Calculated properties

## adsorbate-free Ta (110) facet, surface Ta atom (bonded to H and 10 Ta; level with the adsorbate-free surface's top heavy atom; one of 2 alike) beside reacted HBr (split into Br (on Ta) and H (on Ta)), 0.81 nm⁻² coverage
r2SCAN ΔSCF on r2SCAN+rVV10 geometries results
remark: other products may be lower
binding energy of the Ta 4f7/2 photoemission line (zero at the Fermi level, calibrated using one measured line): 21.92 eV
XPS chemical shift of Ta 4f7/2 from the substrate component: 0.35 eV
initial-state part of BE(Ta 4f7/2) − BE(substrate Ta 4f7/2): 0.44 eV
final-state component of the Ta 4f7/2 CLS (referenced to the substrate line): -0.09 eV

## (0001)-oriented α-Al2O3 with its surface hydroxylated to 15.3 bridging OH per nm², Ta atom (in C12H29N3Ta; bonded to 3 N, and to 3 O of the surface) of the adsorbed product of the step O-H* + Ta(NtBu)(NEt2)3 → O-Ta(NtBu)(NEt2)2* + HNEt2, 0.73 nm⁻² coverage
HSE06 ΔSCF on r2SCAN+rVV10 geometries results
remark: its lab check passed, but had no case like this; its calibration, in a metal, may not carry over; the product may have lower forms; less sure for a transition metal in a compound
Ta 4f7/2 BE (vs. E_vac of the adsorbate-free surface, one-point calibration to experiment): 28.21 eV